Calculated properties

Electrons in Sr2PtHfO6 (space group C2/m) was studied in r2SCAN + SOC, where its thermoelectric power at 300 K and a carrier density of 1e+18 cm⁻³ equals -598 uV/K, its thermoelectric power at 300 K and a carrier density of 1e+19 cm⁻³ equals -402 uV/K, its thermoelectric power at 300 K and a carrier density of 1e+20 cm⁻³ equals -214 uV/K and its thermoelectric power at 300 K and a carrier density of 1e+21 cm⁻³ equals -64 uV/K.
Within r2SCAN + SOC, electrons in Ag2HgGeSeS3 (space group Cm) (remark: The undoped crystal's own electrons and holes change the coefficient by 10 μV/K or more up to 10¹⁸ per cm³ at 600 K and up to 10¹⁹ at 900 K, and the second set's often at heavier doping and lower temperature too. Those values hang on the gap, and on giving electrons and holes the same relaxation time. r2SCAN usually makes a gap too narrow. HSE06 gives these bands a gap of 1.04 eV) is found to have a thermoelectric power at 300 K and a carrier density of 1e+18 cm⁻³ of -213 uV/K, a thermoelectric power at 300 K and a carrier density of 1e+19 cm⁻³ of -75 uV/K and a thermoelectric power at 300 K and a carrier density of 1e+20 cm⁻³ of -25 uV/K.
Within r2SCAN + SOC, electrons in the conduction band of Sr₂GeF₈ (space group #12) is found to have a thermoelectric power at 300 K and a carrier density of 1e+18 cm⁻³ of -445 uV/K, a thermoelectric power at 300 K and a carrier density of 1e+19 cm⁻³ of -251 uV/K, a thermoelectric power at 300 K and a carrier density of 1e+20 cm⁻³ of -91 uV/K and a thermoelectric power at 300 K and a carrier density of 1e+21 cm⁻³ of -22 uV/K.
Within r2SCAN + SOC, holes in ZnSnO2 (space group C2/m) is found to have a thermoelectric power at 300 K and a carrier density of 1e+18 cm⁻³ of 716 uV/K, a thermoelectric power at 300 K and a carrier density of 1e+19 cm⁻³ of 518 uV/K, a thermoelectric power at 300 K and a carrier density of 1e+20 cm⁻³ of 320 uV/K and a thermoelectric power at 300 K and a carrier density of 1e+21 cm⁻³ of 123 uV/K.
Within r2SCAN + SOC, hole carriers in AsSeS (space group #4) (remark: The undoped crystal's own electrons and holes change the coefficient by 10 μV/K or more up to 10¹⁸ per cm³ at 900 K, and the second set's often at heavier doping and lower temperature too. Those values hang on the gap, and on giving electrons and holes the same relaxation time. r2SCAN usually makes a gap too narrow. HSE06 gives these bands a gap of 1.90 eV) is found to have a thermoelectric power at 300 K and a carrier density of 1e+18 cm⁻³ of 536 uV/K, a thermoelectric power at 300 K and a carrier density of 1e+19 cm⁻³ of 342 uV/K, a thermoelectric power at 300 K and a carrier density of 1e+20 cm⁻³ of 178 uV/K and a thermoelectric power at 300 K and a carrier density of 1e+21 cm⁻³ of 60 uV/K.
Within HSE06 + SOC, holes in SrPdSi (space group P213) is found to have a thermoelectric power at 300 K and a carrier density of 1e+18 cm⁻³ of 8 uV/K, a thermoelectric power at 300 K and a carrier density of 1e+19 cm⁻³ of 8 uV/K, a thermoelectric power at 300 K and a carrier density of 1e+20 cm⁻³ of 8 uV/K and a thermoelectric power at 300 K and a carrier density of 1e+21 cm⁻³ of 9 uV/K.
Within r2SCAN + SOC, electrons in the conduction band of ZrGe₂O₆ (space group #15) is found to have a thermoelectric power at 300 K and a carrier density of 1e+18 cm⁻³ of -511 uV/K, a thermoelectric power at 300 K and a carrier density of 1e+19 cm⁻³ of -317 uV/K, a thermoelectric power at 300 K and a carrier density of 1e+20 cm⁻³ of -152 uV/K and a thermoelectric power at 300 K and a carrier density of 1e+21 cm⁻³ of -43 uV/K.
Hole carriers in paraelectric tin hexathiohypodiphosphate was studied in HSE06 + SOC, where its thermoelectric power at 300 K and a carrier density of 1e+18 cm⁻³ equals 590 uV/K, its thermoelectric power at 300 K and a carrier density of 1e+19 cm⁻³ equals 392 uV/K, its thermoelectric power at 300 K and a carrier density of 1e+20 cm⁻³ equals 199 uV/K and its thermoelectric power at 300 K and a carrier density of 1e+21 cm⁻³ equals 66 uV/K.
Holes in Ag3BiS3 (space group R3c) was studied in r2SCAN + SOC (remark: The undoped crystal's own electrons and holes change the coefficient by 10 μV/K or more up to 10¹⁸ per cm³ at 900 K, and the second set's often at heavier doping and lower temperature too. Those values hang on the gap, and on giving electrons and holes the same relaxation time. r2SCAN usually makes a gap too narrow. HSE06 gives these bands a gap of 1.28 eV), where its thermoelectric power at 300 K and a carrier density of 1e+18 cm⁻³ equals 410 uV/K, its thermoelectric power at 300 K and a carrier density of 1e+19 cm⁻³ equals 219 uV/K and its thermoelectric power at 300 K and a carrier density of 1e+20 cm⁻³ equals 73 uV/K.
Hole carriers in anti-NiAs-type rhodium monoboride was studied in HSE06 + SOC, where its thermoelectric power at 300 K and a carrier density of 1e+18 cm⁻³ equals 0 uV/K, its thermoelectric power at 300 K and a carrier density of 1e+19 cm⁻³ equals 0 uV/K, its thermoelectric power at 300 K and a carrier density of 1e+20 cm⁻³ equals 0 uV/K and its thermoelectric power at 300 K and a carrier density of 1e+21 cm⁻³ equals 0 uV/K.
Within r2SCAN + SOC, holes in AuP (space group Imma) (remark: The undoped crystal's own electrons and holes change the coefficient by 10 μV/K or more up to 10¹⁸ per cm³ at 600 K and up to 10¹⁹ at 900 K, and the second set's often at heavier doping and lower temperature too. Those values hang on the gap, and on giving electrons and holes the same relaxation time. r2SCAN usually makes a gap too narrow. HSE06 gives these bands a gap of 1.19 eV) is found to have a thermoelectric power at 300 K and a carrier density of 1e+18 cm⁻³ of 663 uV/K, a thermoelectric power at 300 K and a carrier density of 1e+19 cm⁻³ of 465 uV/K, a thermoelectric power at 300 K and a carrier density of 1e+20 cm⁻³ of 268 uV/K and a thermoelectric power at 300 K and a carrier density of 1e+21 cm⁻³ of 87 uV/K.
Hole carriers in La₃ONSe₂ (space group #12) was studied in r2SCAN + SOC, where its thermoelectric power at 300 K and a carrier density of 1e+18 cm⁻³ equals 628 uV/K, its thermoelectric power at 300 K and a carrier density of 1e+19 cm⁻³ equals 430 uV/K, its thermoelectric power at 300 K and a carrier density of 1e+20 cm⁻³ equals 238 uV/K and its thermoelectric power at 300 K and a carrier density of 1e+21 cm⁻³ equals 78 uV/K.
Electrons in MnP4 (space group Cc) was studied in HSE06 + SOC, where its thermoelectric power at 300 K and a carrier density of 1e+18 cm⁻³ equals -674 uV/K, its thermoelectric power at 300 K and a carrier density of 1e+19 cm⁻³ equals -476 uV/K, its thermoelectric power at 300 K and a carrier density of 1e+20 cm⁻³ equals -280 uV/K and its thermoelectric power at 300 K and a carrier density of 1e+21 cm⁻³ equals -98 uV/K.
Hole carriers in SrCaAs₂O₇ (space group #2) was studied in HSE06 + SOC (remark: The holes are so heavy that they may hop rather than move in bands, which the calculation assumes), where its thermoelectric power at 300 K and a carrier density of 1e+18 cm⁻³ equals 764 uV/K, its thermoelectric power at 300 K and a carrier density of 1e+19 cm⁻³ equals 566 uV/K, its thermoelectric power at 300 K and a carrier density of 1e+20 cm⁻³ equals 367 uV/K and its thermoelectric power at 300 K and a carrier density of 1e+21 cm⁻³ equals 164 uV/K.
Within r2SCAN + SOC, hole carriers in Ba₃CaBi₂O₉ (space group #164) (remark: The undoped crystal's own electrons and holes change the coefficient by 10 μV/K or more up to 10¹⁹ per cm³ at 600 K and up to 10²⁰ at 900 K, and the second set's often at heavier doping and lower temperature too. Those values, of which some even have their sign reversed, hang on the gap, and on giving electrons and holes the same relaxation time. r2SCAN usually makes a gap too narrow. HSE06 gives these bands a gap of 1.38 eV) is found to have a thermoelectric power at 300 K and a carrier density of 1e+18 cm⁻³ of 743 uV/K, a thermoelectric power at 300 K and a carrier density of 1e+19 cm⁻³ of 545 uV/K, a thermoelectric power at 300 K and a carrier density of 1e+20 cm⁻³ of 348 uV/K and a thermoelectric power at 300 K and a carrier density of 1e+21 cm⁻³ of 159 uV/K.
Electrons in the conduction band of trimagnesium dinitride (space group #206) was studied in r2SCAN + SOC, where its thermoelectric power at 300 K and a carrier density of 1e+18 cm⁻³ equals -297 uV/K, its thermoelectric power at 300 K and a carrier density of 1e+19 cm⁻³ equals -124 uV/K and its thermoelectric power at 300 K and a carrier density of 1e+20 cm⁻³ equals -33 uV/K.
Hole carriers in stannite Cu₂HgSnSe₄ was studied in r2SCAN + SOC (remark: The undoped crystal's own electrons and holes change the coefficient by 10 μV/K or more up to 10¹⁹ per cm³ at 300 K, up to 10²⁰ at 600 K and up to 10²⁰ at 900 K, and the second set's often at heavier doping and lower temperature too. Those values, of which some even have their sign reversed, hang on the gap, and on giving electrons and holes the same relaxation time. r2SCAN can close a real gap), where its thermoelectric power at 300 K and a carrier density of 1e+18 cm⁻³ equals -50 uV/K, its thermoelectric power at 300 K and a carrier density of 1e+19 cm⁻³ equals 69 uV/K, its thermoelectric power at 300 K and a carrier density of 1e+20 cm⁻³ equals 157 uV/K and its thermoelectric power at 300 K and a carrier density of 1e+21 cm⁻³ equals 60 uV/K.
Within HSE06 + SOC, electrons in the conduction band of BaGa₂Se₄ (space group #66) is found to have a thermoelectric power at 300 K and a carrier density of 1e+18 cm⁻³ of -363 uV/K, a thermoelectric power at 300 K and a carrier density of 1e+19 cm⁻³ of -177 uV/K and a thermoelectric power at 300 K and a carrier density of 1e+20 cm⁻³ of -52 uV/K.
Electrons in the conduction band of Sr₂MgAsP (space group #36) was studied in r2SCAN + SOC, where its thermoelectric power at 300 K and a carrier density of 1e+18 cm⁻³ equals -407 uV/K, its thermoelectric power at 300 K and a carrier density of 1e+19 cm⁻³ equals -217 uV/K, its thermoelectric power at 300 K and a carrier density of 1e+20 cm⁻³ equals -73 uV/K and its thermoelectric power at 300 K and a carrier density of 1e+21 cm⁻³ equals -35 uV/K.
Hole carriers in BaZnOSe (space group #63) was studied in r2SCAN + SOC, where its thermoelectric power at 300 K and a carrier density of 1e+18 cm⁻³ equals 469 uV/K, its thermoelectric power at 300 K and a carrier density of 1e+19 cm⁻³ equals 275 uV/K, its thermoelectric power at 300 K and a carrier density of 1e+20 cm⁻³ equals 112 uV/K and its thermoelectric power at 300 K and a carrier density of 1e+21 cm⁻³ equals 31 uV/K.
Hole carriers in CuRhO₂ (space group #194) was studied in HSE06 + SOC, where its thermoelectric power at 300 K and a carrier density of 1e+18 cm⁻³ equals 729 uV/K, its thermoelectric power at 300 K and a carrier density of 1e+19 cm⁻³ equals 531 uV/K, its thermoelectric power at 300 K and a carrier density of 1e+20 cm⁻³ equals 336 uV/K and its thermoelectric power at 300 K and a carrier density of 1e+21 cm⁻³ equals 155 uV/K.
Within HSE06 + SOC, holes in AcOCl (space group P4/nmm) is found to have a thermoelectric power at 300 K and a carrier density of 1e+18 cm⁻³ of 779 uV/K, a thermoelectric power at 300 K and a carrier density of 1e+19 cm⁻³ of 581 uV/K, a thermoelectric power at 300 K and a carrier density of 1e+20 cm⁻³ of 388 uV/K and a thermoelectric power at 300 K and a carrier density of 1e+21 cm⁻³ of 206 uV/K.
Within r2SCAN + SOC, electrons in the conduction band of barium phosphinate (space group #68) is found to have a thermoelectric power at 300 K and a carrier density of 1e+18 cm⁻³ of -460 uV/K, a thermoelectric power at 300 K and a carrier density of 1e+19 cm⁻³ of -266 uV/K, a thermoelectric power at 300 K and a carrier density of 1e+20 cm⁻³ of -103 uV/K and a thermoelectric power at 300 K and a carrier density of 1e+21 cm⁻³ of -31 uV/K.
Electrons in the conduction band of MgBeSi₂P₄ (space group #82) was studied in r2SCAN + SOC, where its thermoelectric power at 300 K and a carrier density of 1e+18 cm⁻³ equals -380 uV/K, its thermoelectric power at 300 K and a carrier density of 1e+19 cm⁻³ equals -193 uV/K, its thermoelectric power at 300 K and a carrier density of 1e+20 cm⁻³ equals -86 uV/K and its thermoelectric power at 300 K and a carrier density of 1e+21 cm⁻³ equals -35 uV/K.
Within r2SCAN + SOC, holes in Pd(NO3)2 (space group P21/c) is found to have a thermoelectric power at 300 K and a carrier density of 1e+18 cm⁻³ of 743 uV/K, a thermoelectric power at 300 K and a carrier density of 1e+19 cm⁻³ of 545 uV/K, a thermoelectric power at 300 K and a carrier density of 1e+20 cm⁻³ of 346 uV/K and a thermoelectric power at 300 K and a carrier density of 1e+21 cm⁻³ of 149 uV/K.
Within r2SCAN + SOC, holes in KSmTe2 (space group R-3m) is found to have a thermoelectric power at 300 K and a carrier density of 1e+18 cm⁻³ of 394 uV/K, a thermoelectric power at 300 K and a carrier density of 1e+19 cm⁻³ of 206 uV/K, a thermoelectric power at 300 K and a carrier density of 1e+20 cm⁻³ of 75 uV/K and a thermoelectric power at 300 K and a carrier density of 1e+21 cm⁻³ of 25 uV/K.
Electrons in Hg2Cd3SeS4 (space group I-4m2) was studied in r2SCAN + SOC (remark: The undoped crystal's own electrons and holes change the coefficient by 10 μV/K or more up to 10¹⁸ per cm³ at 900 K, and the second set's often at heavier doping and lower temperature too. Those values hang on the gap, and on giving electrons and holes the same relaxation time. r2SCAN usually makes a gap too narrow. HSE06 gives these bands a gap of 0.99 eV), where its thermoelectric power at 300 K and a carrier density of 1e+18 cm⁻³ equals -188 uV/K and its thermoelectric power at 300 K and a carrier density of 1e+19 cm⁻³ equals -63 uV/K.
Within r2SCAN + SOC, holes in CsSr2Nb3O10 (space group P4/mmm) is found to have a thermoelectric power at 300 K and a carrier density of 1e+18 cm⁻³ of 742 uV/K, a thermoelectric power at 300 K and a carrier density of 1e+19 cm⁻³ of 544 uV/K, a thermoelectric power at 300 K and a carrier density of 1e+20 cm⁻³ of 347 uV/K and a thermoelectric power at 300 K and a carrier density of 1e+21 cm⁻³ of 158 uV/K.
Electrons in the conduction band of W₂SeS₃ (space group #6) was studied in r2SCAN + SOC (remark: The undoped crystal's own electrons and holes change the coefficient by 10 μV/K or more up to 10¹⁸ per cm³ at 900 K, and the second set's often at heavier doping and lower temperature too. Those values hang on the gap, and on giving electrons and holes the same relaxation time. r2SCAN usually makes a gap too narrow. HSE06 gives these bands a gap of 1.39 eV), where its thermoelectric power at 300 K and a carrier density of 1e+18 cm⁻³ equals -506 uV/K, its thermoelectric power at 300 K and a carrier density of 1e+19 cm⁻³ equals -312 uV/K, its thermoelectric power at 300 K and a carrier density of 1e+20 cm⁻³ equals -141 uV/K and its thermoelectric power at 300 K and a carrier density of 1e+21 cm⁻³ equals -69 uV/K.
Electrons in MgZnSe2 (space group Cm) was studied in r2SCAN + SOC, where its thermoelectric power at 300 K and a carrier density of 1e+18 cm⁻³ equals -274 uV/K, its thermoelectric power at 300 K and a carrier density of 1e+19 cm⁻³ equals -107 uV/K and its thermoelectric power at 300 K and a carrier density of 1e+20 cm⁻³ equals -28 uV/K.
Electrons in the conduction band of Cs₇Au₅O₂ (space group #71) was studied in r2SCAN + SOC (remark: The undoped crystal's own electrons and holes change the coefficient by 10 μV/K or more up to 10¹⁸ per cm³ at 900 K, and the second set's often at heavier doping and lower temperature too. Those values hang on the gap, and on giving electrons and holes the same relaxation time. r2SCAN usually makes a gap too narrow. HSE06 gives these bands a gap of 1.71 eV), where its thermoelectric power at 300 K and a carrier density of 1e+18 cm⁻³ equals -442 uV/K, its thermoelectric power at 300 K and a carrier density of 1e+19 cm⁻³ equals -258 uV/K, its thermoelectric power at 300 K and a carrier density of 1e+20 cm⁻³ equals -115 uV/K and its thermoelectric power at 300 K and a carrier density of 1e+21 cm⁻³ equals -24 uV/K.
Within r2SCAN + SOC, hole carriers in Rb₂NaHoF₆ (space group #87) (remark: The holes are so heavy that they may hop rather than move in bands, which the calculation assumes) is found to have a thermoelectric power at 300 K and a carrier density of 1e+18 cm⁻³ of 845 uV/K, a thermoelectric power at 300 K and a carrier density of 1e+19 cm⁻³ of 647 uV/K, a thermoelectric power at 300 K and a carrier density of 1e+20 cm⁻³ of 448 uV/K and a thermoelectric power at 300 K and a carrier density of 1e+21 cm⁻³ of 248 uV/K.